Computed values

When Hf2RuN (space group Immm) is calculated with PBEsol+DMFT, the largest lasting moment of a d shell in the paramagnet is 0.108 μB, the largest instantaneous moment of a d shell is 1.514 μB and the mass enhancement of the quasiparticles is 1.075.

When CoGe<sub>2</sub>IrSi<sub>2</sub> (space group No. 166) is calculated with DFT-PBEsol, the bulk modulus is 166 GPa.

We ran DFT-r2SCAN on AgGaSc (space group No. 187) and found that its lattice constant a is 4.465 Å, its lattice constant c is 3.195 Å, its density is 6.699 g/cm³, its mean distance to the nearest neighbour is 2.729 Å, its shortest distance from Ga to its first shell of neighbours is 2.578 Å and its longest distance from Ga to its first shell of neighbours is 2.578 Å.

When MgBi2S6 (space group C2/m) is calculated with DFT-r2SCAN (remark: doubtful), the mean electronic relative permittivity is 8.154 and the long-wavelength refractive index (mean over directions) is 2.856.

When As<sub>2</sub>BaHf<sub>2</sub> (space group No. 139) is calculated with DFT-r2SCAN, the resistivity at 300 K is 41.1 μΩ cm.

When Au<sub>2</sub>CuMg<sub>3</sub> (space group No. 65) is calculated with HSEsol, the computed band gap is 0.00 eV.

We ran vdW-DF3-opt1 on Cu<sub>2</sub>IrPt (space group No. 99) and found that its volume is 13.1 Å³ per atom.

We ran PET-MAD-S 1.6 (machine-learned potential) on ordered Cd<sub>0.25</sub>Hg<sub>0.375</sub>Zn<sub>0.375</sub>S (space group No. 156) and found that its elastic constant C44 is 15.96 GPa, its Poisson's ratio (Hill average) is 0.363, its longitudinal speed of sound in a polycrystal is 3.905 km/s, its transverse speed of sound in a polycrystal is 1.809 km/s and its elastic Debye temperature is 212.2 K.

When strontium zirconium trioxide (space group No. 62) (+2% equibiaxial strain in (001)) is calculated with DFT-r2SCAN, the lowest optical phonon at the zone centre (negative if imaginary) is 91.94 cm⁻¹, the mean electronic relative permittivity is 4.249 and the long-wavelength refractive index (mean over directions) is 2.061.

When BeCdSe2 (space group Cm) is calculated with WC, the computed band gap is 1.36 eV.

When MoN<sub>3</sub>Ti<sub>2</sub>Zr<sub>6</sub> (space group No. 12) is calculated with DFT-r2SCAN, the energy of formation is -0.96 eV per atom.

When rubidium dibromoiodate (space group No. 166) is calculated with WC, the volume is 36.3 Å³ per atom.

When Hg<sub>3</sub>Mg<sub>3</sub>Se<sub>5</sub>Te (space group No. 156) is calculated with DFT-r2SCAN, the volume is 28.9 Å³ per atom.

In the lab, Mg2Ge (Fm-3m) shows a formation enthalpy of -115 kJ/mol. When dimagnesium germanide (space group No. 129) is calculated with DFT-PBEsol, the energy of formation is -0.21 eV per atom.

We ran DFT-HSE06 on Mg<sub>2</sub>Sc<sub>2</sub>Zn (space group No. 139) and found that its computed band gap is 0.00 eV.

When BaCoIrO<sub>6</sub> (space group No. 149) is calculated with DFT (LDA), the longitudinal speed of sound in a polycrystal is 4.907 km/s, the transverse speed of sound in a polycrystal is 2.419 km/s and the elastic Debye temperature is 340.3 K.